Computed values

crystal  space group  case  functional  result
Mg2Al2Te2S3  P-3m1, No. 164  -  DFT (r2SCAN)  average volume per atom 24.7 Å3/atom
BaIn  Cmcm, No. 63  -  DFT (r2SCAN)  average volume per atom 36.5 Å3/atom
SrPdGa2  Cmcm, No. 63  (041) surface plane  DFT (r2SCAN)  surface energy per unit area 0.83 J/m^2
ZnGa2GeN4  I-42m, No. 121  (110) surface plane  r²SCAN+rVV10  surface energy per unit area 2.22 J/m^2